Computed values

When a neutral zinc-on-indium antisite defect (site 1 of 2) in rhombohedral ZnIn<sub>2</sub>SnO<sub>6</sub> (space group No. 146) (supercell size: 40 atoms) is calculated with DFT-r2SCAN, the average outward displacement of the defect's nearest neighbors is -0.045 angstrom and the maximum change in position of a host atom is 0.112 angstrom. When a (110)-oriented surface of tetragonal Y<sub>4</sub>ScCu<sub>5</sub> (space group No. 123) (9.6 Å slab) is calculated with DFT-HSE06, the vacuum work function is 3.25 eV. We ran DFT-r2SCAN on LaCuHf2N4 (space group Cmcm) and found that its V/N is 12.7 A^3/atom. We ran r²SCAN+SOC on tetragonal CaFePN (space group No. 129) and found that its N(E) within ~0.2 eV of E<sub>F</sub> is 0.268 states/eV per atom.